Computed values

ωB97M-V//ωB97X-D3(BJ) run on gaseous Se(tBu)2, name: bis(tert-butyl)selenium (remark: the ion is at best metastable) finished: selenium 4p content of the orbital containing the added electron in the fragmented negative ion = 91 %, carbon 2p content of the orbital containing the added electron in the fragmented negative ion = 4 %, root-mean-square (RMS) radius of the attached electron's orbital in the fragmented anion = 1.8 angstrom